Simulation summary

We ran GW (G₀W₀@PBE) on CdHgZn2S4 (No. 156) ((0001) biaxial strain, ε = -3%) and found that its calculated minimum direct band gap is 1.120 eV. We ran PBE on Fe3Co2Pt (No. 164) and found that its magnetic moment is 2.08 Bohr magnetons per atom.